First-principles data

compound & symmetry & case & functional & result \\
\hline
rhombohedral GaGe & R-3m, no. 166 & without spin polarization & DFT (r2SCAN) & mean atomic volume 23.2 Å³ per atom \\
monoclinic Mn2Ti3GeO12 & C2/m, no. 12 & - & r2SCAN+U & net spin moment 0.00 Bohr magnetons per atom \\
NaPt3P & P4/nmm & - & DFT (PBEsol) & bulk modulus 156 GPa \\
tetragonal Sr2AgCu2V3O12 & I41/a, no. 88 & - & DFT (r2SCAN) & mean atomic volume 12.7 Å³ per atom \\
TmHS & P-6m2 & - & DFT (r2SCAN) & E_f -1.77 eV atom⁻¹ \\
Ga4ON3 & P-43m & (331) surface & DFT (r2SCAN) & E_surf 0.83 J m-2 \\
Mg4Ni6Ge2AsO16 & R3m & u: 7.9, double counting: following, bands: r2scan, kelvin: 600, wavelength: 5000 & r2SCAN+DMFT at 600 K with U = 7.9 eV and no U on the anions, paramagnetic, from the conductivity under 0.5 eV & DMFT plasma energy from the partial conductivity sum rule with a cutoff of 0.5 eV 1.88 eV \\
antiperovskite Co3SnC & Pm-3m & - & DFT (r2SCAN) & shear modulus 104 GPa; Young's modulus E 271 GPa \\
rhombohedral Cu8ZnCoTa6O24 & R3, no. 146 & - & DFT (r2SCAN) & mean atomic volume 10.9 Å³ per atom \\
MgBe2Se3 & Cc & temperature: 300, grain: 20 & r2SCAN+rVV10 & c-axis lattice thermal conductivity at 300 K from the Boltzmann transport equation with r2SCAN 19.31 W m⁻¹ K⁻¹ \\
monoclinic Te8S & C2, no. 5 & temperature: 300, bands: hse06, carriers: holes, doping: 19 & strained cells' levels (r2SCAN, without spin-orbit coupling) & hole deformation potential 3.0 eV \\
trigonal CuSiTe2 & P3m1, no. 156 & spin-orbit: if heavy & Eliashberg theory (on r2SCAN's linear response, with PBEsol's spin-orbit correction) & intrinsic coherence length ξ0 (r²SCAN, SOC-corrected where applicable) 765 nm; λ⟨ω²⟩ (r2SCAN, with any SOC correction) 119 meV² \\
monoclinic Bi2AsS2 & C2/m, no. 12 & - & r2SCAN+rVV10 & density 7.17 g/cm3; energy above the lowest-energy combination of other phases 15 meV per atom; atomisation energy per atom 3.14 eV atom⁻¹ \\
Na2PrAsSe2S2 & P21 & - & r2SCAN+rVV10 & density 4.13 g/cm3 \\
BaNi4O8 & R-3m & gap: own, wavelength: 365, period: 100, width: 30, height: 150 & r2SCAN+U, with independent particles & index of refraction of the film at 365 nm 2.04; k_film(365 nm) 1.62 \\
(103) tetragonal HgAl2SnAs4 surface & I-42m, no. 121 & - & DFT (r2SCAN) & E_surf 0.65 J m-2 \\